Within PBEsol, V_Sc^0 in intermetallic Sc2RhGa8 [P4/mmm, No. 123] (33-atom supercell) (remark: doubtful: it relaxed to a cell whose proportions differ from the given one's by over 8%) is found to have a density of states within about 0.4 eV of the Fermi energy of 0.353 states/eV per atom.

Y_Sc (6-fold site) in Sc8C3NS3 [R-3m, No. 166] (site fraction 1/16) was studied in r2SCAN, where its density of states within about 0.4 eV of the Fermi energy equals 0.304 states/eV per atom.

O_B in tetragonal Fe2B [I4/mcm, No. 140] (with 25% oxygen) was studied in HSE06, where its density of states within about 0.4 eV of the Fermi energy equals 0.287 states/eV per atom, its degree of spin polarisation around EF equals -45.73 %, its cell spin magnetic moment equals 23.22 Bohr magnetons and its maximum local spin moment equals 3.073 Bohr magnetons.

Within r²SCAN+D3(BJ), Ag2IrBr6 (silver iridium bromide) [R-3, No. 148] is found to have a density of states within about 0.4 eV of the Fermi energy of 0.804 states/eV per atom.

Within vdW-DF, Mg3Au4Sn [Im-3m] is found to have a density of states within about 0.4 eV of the Fermi energy of 0.282 states/eV per atom.

Within PBEsol, In substituting for Sn in La3Ag4Sn2Ge2 [C2/m] (1 in 6) is found to have a density of states within about 0.4 eV of the Fermi energy of 0.353 states/eV per atom.

A neutral Ta interstitial in Hf2Ta2SSe7 [P3m1] (36-atom cell) was studied in r²SCAN+D3(BJ), where its density of states within about 0.4 eV of the Fermi energy equals 0.468 states/eV per atom.

Pd3Te4 (palladium telluride) [C2/m, No. 12] was studied in HSE06, where its density of states within about 0.4 eV of the Fermi energy equals 0.395 states/eV per atom.

Within PBEsol, B_C (site 7 of 8) in W3Si5C8 [Pm, No. 6] (site fraction 1/16) is found to have a density of states within about 0.4 eV of the Fermi energy of 0.383 states/eV per atom.

Within r²SCAN+SOC, N_i^0 in intermetallic Ba2Pd3In [R-3m, No. 166] (24-atom supercell) is found to have a density of states within about 0.4 eV of the Fermi energy of 0.457 states/eV per atom.

Within HSE06, Cd substituting for Mg (site 1 of 5) in Mg15Y [P-6m2] (1 in 45) is found to have a density of states within about 0.4 eV of the Fermi energy of 0.392 states/eV per atom.

Within r²SCAN+rVV10, PdRuF6 [R-3] (remark: doubtful: the run may have ended in a false, metastable or unconverged electronic or spin state) is found to have a density of states within about 0.4 eV of the Fermi energy of 0.365 states/eV per atom.

Ti8Ge4AlSnPb2 [C2/m, No. 12] was studied in HSE12 (remark: doubtful: it relaxed to a cell whose proportions differ from the given one's by over 8%), where its density of states within about 0.4 eV of the Fermi energy equals 0.323 states/eV per atom and its energy relative to the composition-weighted average of Ti4Ge2SnPb and Ti4Ge2AlPb in their P2/m forms equals 3.939 meV/atom.

Within r2SCAN, V_Sr^0 in intermetallic SrZr2Pt2 [I4/mmm, No. 139] (25-atom supercell) is found to have a density of states within about 0.4 eV of the Fermi energy of 0.573 states/eV per atom.

WRu3Si2 (tungsten ruthenium silicide) [P4/mmm, No. 123] was studied in r²SCAN+SOC, where its density of states within about 0.4 eV of the Fermi energy equals 0.376 states/eV per atom.

Within r2SCAN, intermetallic Fe15GaAl4 [P4/mmm, No. 123] is found to have a density of states within about 0.4 eV of the Fermi energy of 0.452 states/eV per atom, a degree of spin polarisation around EF of -43.87 % and a maximum local spin moment of 2.582 Bohr magnetons.

Ni substituting for Ge in A15 Nb3Ge [Pm-3n] (1 in 8) was studied in PBEsol, where its density of states within about 0.4 eV of the Fermi energy equals 1.086 states/eV per atom.

Al_Ge (next to 3 Cu and 6 Sc) in ScCuGe (scandium copper germanide) [P31m, No. 157] (site fraction 1/9) was studied in r²SCAN+SOC, where its density of states within about 0.4 eV of the Fermi energy equals 0.275 states/eV per atom.

Within LDA, a 2D sheet of ReWSe3S is found to have a density of states within about 0.4 eV of the Fermi energy of 0.424 states/eV per atom.

WSi5C6 [Pmm2, No. 25] was studied in r2SCAN, where its density of states within about 0.4 eV of the Fermi energy equals 0.184 states/eV per atom.

Within HISS, SnGeTe3 [Ima2, No. 46] (remark: doubtful: it relaxed to a cell whose proportions differ from the given one's by over 8%) is found to have a density of states within about 0.4 eV of the Fermi energy of 0.108 states/eV per atom.

C_i^0 in intermetallic MgLaPt [P31m, No. 157] (27-atom supercell) was studied in PBEsol, where its density of states within about 0.4 eV of the Fermi energy equals 0.655 states/eV per atom.

Within PBEsol, a neutral Si vacancy in Pt5AgSi [P4/mmm] (28-atom cell) is found to have a density of states within about 0.4 eV of the Fermi energy of 0.782 states/eV per atom.

intermetallic Ta6Nb5 [C2/m, No. 12] was studied in PBEsol, where its density of states within about 0.4 eV of the Fermi energy equals 1.342 states/eV per atom.